{"formula": "WRu2 intermetallic", "sg": "I41/amd", "xc": "MACE-MPA-0 (machine-learned potential)", "average volume per atom [A^3/atom]": 14.7}
{"formula": "AuZr4C2As", "sg": "P-6m2", "case": "Ta atom occupying a Zr lattice site (site 2 of 2), 1 in 16", "xc": "SCAN+rVV10", "remark": "doubtful: it includes the strain energy of another functional's geometry", "substitution energy E_sub [eV]": 0.92}
{"formula": "ordered BiSbS1.5Te1.5", "sg": "Pm", "case": "sheet, 2 layers", "xc": "DFT (LDA)", "electron band mass [m_0]": 0.12}
{"formula": "ordered PbSnMg0.5Cd0.5Se3", "sg": "C2", "xc": "DFT-PBEsol", "ΔE_mix vs. Imm2 PbSnCdSe3 and Imm2 PbSnMgSe3 [meV per atom]": 0.118}